DFT results

Crystal  Space group  Theory  Result
potassium copper oxide (K2CuO2)  Immm  r2SCAN+U  V/N 15 Å^3/atom
Mo8BS16Cl3  R32  HSE06  calculated minimum direct band gap 2.13 eV